Calculated properties

## MoNb₂O₈ (space group Cmm2), -1.2% uniaxial deformation along [010]
DFT (PBEsol) results
volume: 14 Å3/atom

## MnCaO₂ (space group P4/mmm)
r2SCAN-L results
remark: not the ground state
volume: 12 Å3/atom

## Mn₄Si₇ (space group P4̄c2)
TM results
remark: doubtful: the cell isn't fully relaxed
direction-averaged hole mass mh (harmonic mean): 1.963 mₑ

## CrB-type NbB (space group Cmcm), +3% biaxial (010) strain at constant perpendicular cell length
PET-MAD-S 1.6 (machine-learned potential) results
ΔE vs. the undeformed cell: 37.88 meV atom⁻¹
mean biaxial stress (tension positive): 16.62 GPa

## HfGe2 (space group Cmcm), +3% uniaxial strain along [100]
DFT (PBEsol) results
DOS within ~0.2 eV of EF: 0.278 states/eV per atom
ΔE vs. the undeformed cell: 7.205 meV atom⁻¹
uniaxial stress (tension positive): 4.530 GPa

## CdZnCu₂La₂ (space group P3̄m1)
r2SCAN+rVV10 results
volume: 22 Å3/atom

## WCs₂OBr₅ (space group I4mm)
DFT (PBEsol) results
remark: doubtful: a missing or small moment may come from starting with too little spin, or none
volume: 32 Å3/atom

## BaAu2SiS3Se (space group C2), C2 order with 40% unlike pairs
DFT (r2SCAN) results
volume: 25 Å3/atom

## PbZr₃C (space group Cmcm)
TM results
calculated E_gap: 0.0 eV

## NiFe₅Si₂ (space group P4̄m2)
AM05 results
calculated E_gap: 0.0 eV

## WTaSSe₃ (space group P3̄m1), P = 6 GPa
SCAN+rVV10 results
volume: 19 Å3/atom

## AlInIr₄Mn₂ (space group P4/mmm)
DFT (PBEsol) results
formation energy: -0.3 eV/atom

## GeSiO₄ (space group Fdd2), +1.5% uniaxial deformation along [001]
SevenNet-l3i5+D3(BJ) (machine-learned potential) results
ΔE vs. the undeformed cell: 0.673 meV atom⁻¹
uniaxial stress (tension positive): 0.977 GPa

## NiCd₂O₃ (space group P3̄m1)
PBEsol+DMFT results
largest persistent d-electron local moment in the paramagnet: 1.884 μ_B
largest instantaneous d-shell moment m_inst: 1.916 μ_B

## C7H8N4Se (space group P21)
HSE06+D3(BJ) results
formation energy: 0.0 eV/atom

## C₆H₁₀O₃ (space group P3₂), P = 4 GPa
r2SCAN+D3(BJ) results
volumetric strain: -16.24 %

## AlAu₃Pd₃Ni (space group C2)
DFT (r2SCAN) results
density ρ: 13.63 g/cc
mean nearest-neighbor separation: 2.671 Å

## Si7C (space group Pm), at 7.5 GPa
DFT (PBEsol) results
DOS within ~0.2 eV of EF: 0.122 states/eV per atom

## HgPbSe₂ (space group C2/m)
r2SCAN-L results
remark: doubtful: it includes the strain energy of another functional's geometry
formation energy: -0.4 eV/atom

## KRbP₆ (space group P4/mcc)
MS2 results
remark: doubtful: it includes the strain energy of another functional's geometry
energy relative to the ordered I422 structure: -1.952 meV atom⁻¹

## W₂NbCN₂ (space group Amm2)
DFT (PBEsol) results
volume: 10 Å3/atom

## B₆NSb₅ (space group Pmm2)
DFT (PBEsol) results
formation energy: 0.5 eV/atom

## ZnK₂GeSe₄ (space group P4/nbm)
hybrid DFT (HSE06) results
volume: 27 Å3/atom

## ZrPbN₂ (space group R3̄m)
DFT-LDA results
arithmetic mean of the Voigt and Reuss shear moduli: 107.2 GPa
E_VRH: 266.2 GPa
C11: 331.6 GPa
C12: 87.74 GPa
C13: 92.16 GPa

## PtGe₃S₄ (space group Pmmm)
DFT (PBEsol) results
volume: 18 Å3/atom

## C₄H₈N₃O₄As (space group P1), P = 0.5 GPa
r2SCAN+D3(BJ) results
calculated minimum direct band gap: 3.781 eV

## Al₂ScYN₄ (space group I4̄m2)
hybrid DFT (HSE06) results
formation energy: -1.4 eV/atom

## CdMgSrSi₂ (space group P4₂/mmc)
DFT (r2SCAN) results
calculated E_gap: 0.0 eV

## BiScMg (space group P4/nmm)
DFT (r2SCAN) results
bulk modulus B: 46 GPa

## C₅H₄O₃ (space group P2₁/c), P = 2 GPa
vdW-DF2 results
calculated minimum direct band gap: 3.352 eV

## GaAgSO (space group Pc), ordered, space group P1, 50% unlike pairs
DFT (PBEsol) results
strong-absorption onset (α = 10 μm⁻¹): 2.370 eV
reflectance (589 nm): 23.80 %
real part of the complex refractive index at 589 nm: 2.876
real part of the complex refractive index at 193 nm: 2.179
Im(ñ) at 193 nm: 1.444

## ZrPdGa (space group P63/mmc)
HISS+SOC results
volume: 17 Å3/atom